Calculated properties

bixbyite In$_{2}$O$_{3}$ (Ia-3, cubic), migration of the vanadium interstitial, path: the lowest for long-range travel, charge +3 / r²SCAN (remark: the supercell may bias an open shell's anisotropy; a doubtful electronic state; not checked against measurements) / activation energy for migration under hydrostatic strain, volume change +1.5% 1.588 eV